Computed values

formula & symmetry & case & method & result & expt. \\
\hline
tetradymite-type Sb$_{2}$SeTe$_{2}$ & R-3m, no. 166 & biaxially strained by -2% in the (0001) plane & LDA & lowest ω$_{opt}$(Γ) (< 0 if imaginary) 50.72 cm⁻¹ & - \\
tungsten disulphide & - & two-dimensional (2D) nanosheet, under an in-plane biaxial strain of +2% & rSCAN & lowest ω$_{opt}$(Γ) (< 0 if imaginary) 289.2 cm⁻¹ & - \\
α-Ti & P63/mmc & - & r2SCAN & lowest ω$_{opt}$(Γ) (< 0 if imaginary) 149.6 cm⁻¹ & - \\
ScAlO3 & Cm & - & MACE-MPA-0 (machine-learned potential) & lowest ω$_{opt}$(Γ) (< 0 if imaginary) 51.12 cm⁻¹ & - \\
BaSrF4 & P4/nmm & -0.5% biaxial strain in the (001) plane & PBEsol & lowest ω$_{opt}$(Γ) (< 0 if imaginary) 64.75 cm⁻¹; ⟨ε$_{∞}$⟩ 2.363; isotropically averaged refractive index n(λ → ∞) 1.537; linear birefringence (e-ray index minus o-ray index) 0.005 & - \\
Ge1 N3 P1 & Amm2, no. 38 & with the lattice vectors of SnPN$_{3}$ & r2SCAN & lowest ω$_{opt}$(Γ) (< 0 if imaginary) 180.8 cm⁻¹ & - \\
C1 Si1 Ta2 & R-3m, no. 166 & - & PET-MAD-S 1.6 (machine-learned potential) & lowest ω$_{opt}$(Γ) (< 0 if imaginary) 124.6 cm⁻¹ & - \\
hafnium dioxide & I4$_{1}$/amd, no. 141 & with the lattice vectors of TiO$_{2}$ & PBEsol & lowest ω$_{opt}$(Γ) (< 0 if imaginary) -177.3 cm⁻¹; ⟨ε$_{∞}$⟩ 4.275 & unstrained HfO2 (phase not stated): electronic permittivity = 4 (refractive index squared) \\
In2 P3 Tl1 & P3m1, no. 156 & ε = +4.5% along [1-100], all other strain components zero & PBEsol & lowest ω$_{opt}$(Γ) (< 0 if imaginary) 38.68 cm⁻¹ & - \\
sodium bismuth disulfide & R-3m, no. 166 & biaxially strained by -1% in the (0001) plane & PET-OMAD-S (machine-learned potential) & lowest ω$_{opt}$(Γ) (< 0 if imaginary) 95.65 cm⁻¹ & - \\
ordered Mg$_{0.5}$Zn$_{0.5}$Se & R-3m, no. 166 & under uniaxial strain of +1% in the [0001] direction & PET-OMat-S (machine-learned potential) & lowest ω$_{opt}$(Γ) (< 0 if imaginary) 37.87 cm⁻¹ & - \\
Mo1 S1 Se1 & P-6m2, no. 187 & biaxially strained by +0.75% in the (0001) plane & SevenNet-0+D3(BJ) (machine-learned potential) & lowest ω$_{opt}$(Γ) (< 0 if imaginary) 20.22 cm⁻¹ & - \\